{"formula": "iron cobalt aluminum germanide Fe2Co6Al17Ge3", "sg": "No. 38", "case": "(1 0 0) facet", "xc": "r²SCAN", "remark": "on the second side of (100), O next to Al, H to Al and Co", "dissociation barrier of adsorbed H2O (r2SCAN) [eV]": 0.20, "energy of the H2O dissociation transition state with the r2SCAN functional [eV]": -0.56}
{"formula": "Pt6ZnAl", "sg": "P4/mmm", "case": "(112) surface", "xc": "r²SCAN", "remark": "on (112), O next to Al, H to Pt", "dissociation barrier of adsorbed H2O (r2SCAN) [eV]": 0.49, "energy of the H2O dissociation transition state with the r2SCAN functional [eV]": -0.08, "r2SCAN energy of H2O fragments coadsorbed on neighboring sites [eV]": -0.79}